First-principles data

low-density a-InGaZnO4 (ρ = 5.24 g/cm³), O atom (bonded to 2 In and 1 Ga; 3.11 Å from the defect) at an O vacancy holding one H (charge +1; as H on metal; the missing O was bonded to 1 In, 1 Ga and 1 Zn; nearest metals Ga at 1.6 Å, Zn at 2.1 Å, In at 2.5 Å, Zn at 3.0 Å and In at 3.6 Å) by LAK on r2SCAN geometries (remark: such values missed their lab check; a learned potential made the glass) -> NQCC C_Q for ¹⁷O 5.21 MHz